{"formula": "Hf2Ni9Y", "sg": "C2/m", "case": "V(Ni)^0 defect (site 2 of 3), 36-atom cell, from the pure elements", "xc": "PBEsol", "E_f [eV]": 1.16}
{"formula": "NiSi2V2", "sg": "C2/m", "xc": "PET-OMat-S (machine-learned potential)", "lowest zone-centre optic mode frequency (negative when imaginary) [1/cm]": 126.3}
{"formula": "Hg2SSeTe2Zn2", "sg": "Pmm2", "xc": "PET-OMat-S (machine-learned potential)", "mean atomic volume [A^3/atom]": 29.0}
{"formula": "Br5Cl3Ni4", "sg": "P1", "xc": "Hartree-Fock", "remark": "doubtful: it includes the strain energy of another functional's geometry", "enthalpy of mixing ΔH_mix from the P21/c end members NiCl2 and NiBr2 [meV per atom]": 0.123}
{"formula": "MnSbTi", "sg": "Pnma", "case": "(010)-oriented surface, 7.6 Å film", "xc": "r²SCAN+rVV10", "remark": "doubtful", "E_vac − EF [eV]": 4.14}
{"formula": "CrMo3Ti2V10", "sg": "Pmmm", "xc": "HISS", "N(E) within ~0.4 eV of EF [states/eV per atom]": 0.899, "enthalpy of mixing ΔH_mix from the I4/mmm end members TiV5Mo2 and TiV5Cr2 [meV per atom]": -0.201}
{"formula": "CmPd3", "sg": "Pm-3m", "xc": "r²SCAN", "remark": "doubtful", "N(E) within ~0.4 eV of EF [states/eV per atom]": 0.476}
{"formula": "RhPd4Zn5", "sg": "P4/mmm", "case": "(101) surface, 5.9 Å film", "xc": "HISS", "remark": "doubtful", "E_vac − EF [eV]": 4.23}
{"formula": "MgPb2S2Se", "sg": "P3m1", "case": "(11-20)-oriented surface, 10.1 Å film", "xc": "PBEsol", "E_surf [J/m2]": 0.51}
{"formula": "AlIn2O6Sc", "sg": "R3", "case": "In(Al)^0 defect, 40-atom cell, from the pure elements", "xc": "PBEsol", "E_f [eV]": 3.89}
{"formula": "MgNi2Zr", "sg": "Amm2", "case": "(010)-oriented surface, 5.0 Å film", "xc": "r²SCAN+rVV10", "E_surf [J/m2]": 1.94}
{"formula": "CHf6N5", "sg": "P2/m", "case": "C(N)^0 defect (site 3 of 3), 24-atom cell", "xc": "OFR2", "N(E) within ~0.4 eV of EF [states/eV per atom]": 0.229}